DFT results

* Sb at the Σ5 (310)[001] symmetric tilt grain boundary in bcc Mo, one solute atom per 0.78 nm²: RPBE (remark: only its sign in r2SCAN was checked against measurements) Rice-Wang ΔW_sep per solute, no solute migration to a better surface site after cleavage (< 0 embrittling) -2.40 eV